tetragonal N1 Zr2 [P42/mnm], (001) slab, 6.6 Å film; DFT (r2SCAN); surface energy 2.32 J/m2
orthorhombic Mo1 Si6 W2 [C222], (001) slab, 19.9 Å film; RPBE (remark: doubtful: it includes the strain energy of another functional's geometry); surface energy 1.81 J/m2
VAu4 [I4/m], (110) surface, 13.8 Å film; DFT (PBEsol) (remark: doubtful: it includes the strain energy of another functional's geometry); surface energy 1.71 J/m2
Ga2NAs [P3m1], (11-20) surface, 3.6 Å film; DFT (r2SCAN) (remark: doubtful: it includes the strain energy of another functional's geometry); surface energy 0.14 J/m2
rhombohedral Ag1 Cr1 Te2 [R3m], (11-20) slab, 6.2 Å film; DFT-LDA (remark: doubtful: it includes the strain energy of another functional's geometry); surface energy 0.54 J/m2
tetragonal C3 Sc1 Zr2 [I4/mmm], (001) slab, 20.8 Å film; rev-vdW-DF2 (remark: doubtful: it includes the strain energy of another functional's geometry); surface energy 1.94 J/m2
MgZnSSe [P3m1], (11-20) surface, 8.1 Å film; DFT (PBE); surface energy 0.40 J/m2
cubic SnO2 [Pa-3], (001) slab, 7.7 Å film; PBE+D3; surface energy 1.70 J/m2
layered hexagonal AlN, (11-20) slab, 16.5 Å film; RPBE (remark: doubtful: it includes the strain energy of another functional's geometry); surface energy 1.72 J/m2
orthorhombic Co1 Cu1 Ir1 Ni1 [Pmm2], (110) slab, 4.2 Å film; DFT (PBE); surface energy 1.87 J/m2
beta-Si3N4 [P63/m], (0001) slab, 7.3 Å film; DFT (PBEsol) (remark: doubtful: it includes the strain energy of another functional's geometry); surface energy 2.88 J/m2 [observed: Si3N4 (phase not stated): mean surface energy = 1.8 J/m² (clean powder)]
monoclinic Al4 Ni3 [C2/m], (001) slab, 13.7 Å film; DFT (PBE); surface energy 1.38 J/m2
NiAs-type BiNi, (10-10) slab, 14.2 Å film; PET-OMat-S (machine-learned potential); surface energy 0.78 J/m2
Cu3Sn [P63/mmc], (0001) surface, 8.5 Å film; vdW-DF-cx (remark: doubtful: it includes the strain energy of another functional's geometry); surface energy 1.40 J/m2
tetragonal Ca1 Ge1 H1 Ni1 [P4/nmm], (100) slab, 5.9 Å film; DFT (PBEsol); surface energy 1.11 J/m2
orthorhombic I2 Sr1 [Pnma], (001) slab, 8.5 Å film; PET-MAD-S 1.6+D3(BJ) (machine-learned potential); surface energy 0.48 J/m2
orthorhombic Al4 As5 Ga1 [Imm2], (100) slab, 6.1 Å film; DFT (PBE); surface energy 0.73 J/m2
RuRhGa2 [Fm-3m], (110) surface, 6.3 Å film; DFT (PBEsol); surface energy 1.92 J/m2
rock salt AgBr, (001) slab, 11.7 Å film; DFT (r2SCAN) (remark: doubtful: it includes the strain energy of another functional's geometry); surface energy 0.21 J/m2
hexagonal Hf1 Ni2 Sb1 [P63/mmc], (10-10) slab, 11.0 Å film; RPBE (remark: doubtful: it includes the strain energy of another functional's geometry); surface energy 2.03 J/m2
MgTa2O6 [P42/mnm], (001) surface, 18.4 Å film; DFT (PBEsol); surface energy 2.24 J/m2
C49 HfSi2, (001) slab, 7.3 Å film; PET-OMat-S (machine-learned potential); surface energy 1.52 J/m2
orthorhombic Al1 Ga1 In1 Sb3 [Imm2], (100) slab, 8.9 Å film; DFT (PBEsol); surface energy 0.53 J/m2
trigonal Hf1 Li2 N2 [P-3m1], (10-11) slab, 10.0 Å film; DFT (PBE); surface energy 2.18 J/m2